First-principles data

copper(II) orthovanadate (Cu3V2O8) (P21/c, monoclinic), evaluated at temperature T = 300 K; r²SCAN; lattice thermal conductivity along the a axis 7.1 W/m-K; phonon thermal conductivity along b 7.5 W/m-K; lattice thermal conductivity κ_l in the c direction 4.2 W/m-K
YBi(PO4)2 (I-4m2, tetragonal); r²SCAN; O c-axis RMS displacement at 298 K 0.074 Å; rms displacement of O perpendicular to c at 298 K 0.097 Å